[r2SCAN] Sc2MgNi3 (P4/mmm, No. 123): ΔEf = -0.35 eV atom⁻¹
[r²SCAN+U] Mg30FeCrO32 (Pmmm, No. 47): ΔEf = -2.94 eV atom⁻¹
[r²SCAN+rVV10] KTlCdBr4 (P21/m, No. 11): ΔEf = -1.25 eV atom⁻¹
[r²SCAN+rVV10] LiSrScBr6 (P-31c): ΔEf = -2.03 eV atom⁻¹
[r2SCAN] LiZrIrSn (F-43m, No. 216): ΔEf = -0.85 eV atom⁻¹
[r2SCAN] Y3InS6 (Pnnm, No. 58): ΔEf = -1.99 eV atom⁻¹
[r2SCAN] LaAgAu (Pmma, No. 51): ΔEf = -0.61 eV atom⁻¹
[r²SCAN+rVV10] PbLa2I2 (P-3m1, No. 164): ΔEf = -1.38 eV atom⁻¹
[r2SCAN] Y4PdSe2S (P2/m): ΔEf = -1.78 eV atom⁻¹
[r²SCAN+U] BaPuV2O8 (C2/m, No. 12): ΔEf = -2.91 eV atom⁻¹
[r2SCAN] Ba8Au2S (C2/m, No. 12): ΔEf = -0.69 eV atom⁻¹
[r²SCAN+rVV10] C12H7F4I2NO (P-1, No. 2): ΔEf = -0.26 eV atom⁻¹